Calculated properties

MS0 run on MgZnSe2 in P-4m2, tetragonal finished: mean atomic volume = 25 Å³ per atom
PBE0-1/3 run on 10H-SiC in P3m1, trigonal, +0.5% uniaxial strain along [0001] finished: calculated minimum vertical band gap = 5.507 eV; vs experimental value: unstrained SiC (cubic, F-43m): smallest direct gap 6.0 eV (300 K)
SCAN+rVV10 run on Na2Ta2SeS3 in P3m1, trigonal finished: electron effective mass = 0.50 m_e
PBEsol run on MgSnTe in F-43m finished: density of states N(E) averaged over approximately EF ± 0.2 eV = 0.486 states/eV per atom, mean magnitude of the group velocity on the Fermi surface = 4.892 10⁵ m/s, directionally averaged bare plasma frequency = 3.253 eV, directionally averaged resistivity–mean free path product = 26.60 10⁻¹⁶ Ω m²
HSE06 run on BaLaAuTe3 in Cmcm, orthorhombic finished: mean atomic volume = 34 Å³ per atom
r2SCAN run on Ag2HgSiS2Te2 in Fmm2, orthorhombic finished: mh* (harmonic average over directions) = 0.505 m_e
r2SCAN run on SnPbSi2 in R3m, rhombohedral finished: ΔEf = 0.3 eV/atom
PBEsol run on CsCl-type LiPd in Pm-3m, +3% biaxial strain in the (111) plane, other dimensions held finished: density of states N(E) averaged over approximately EF ± 0.2 eV = 0.356 states/eV per atom, mean magnitude of the group velocity on the Fermi surface = 7.471 10⁵ m/s, E_strain = 13.15 meV per atom, mean biaxial stress (tension positive) = 5.224 GPa